{"compound": "(0001) face of beta-Si₃N₄ carrying 6.0 NH₂ and 6.0 NH groups per square nanometer", "system": "etch step (*N)Si(OH)3 + H2O(g) → *NH + Si(OH)4(g) (H2O breaking the last Si-N back bond, with a neighbouring group of the surface as the proton's relay; once the site has reacted with 2 H2O), in-plane cell area of 1.50 nm²", "method": "r²SCAN+rVV10", "remark": "this method missed its lab check on barriers; a lower path may exist", "forward barrier from the adsorbed state [eV]": 1.85, "transition-state energy relative to the separated reactants [eV]": 1.19, "reverse activation barrier with respect to the adsorbed final state [eV]": 2.40}
{"compound": "otherwise uncovered germanium (001) surface with 2×1 periodicity", "system": "reaction CH2CH(CH3)2* → H* + CH2C(CH3)2(g) (β-hydride elimination; the group's β H atom goes to a surface Ge atom that is two bonds from its site) at the two atoms of one dimer (Ge-CH2CH(CH3)2 and Ge-H), surface supercell of 2.56 nm²", "method": "RPBE//r²SCAN+rVV10", "remark": "not checked against measurements", "reaction barrier [eV]": 1.35, "Eb,rev referenced to the adsorbed products [eV]": 0.50, "overall barrier height, largest energy difference between any state and a later, higher one, counting desorption [eV]": 1.35}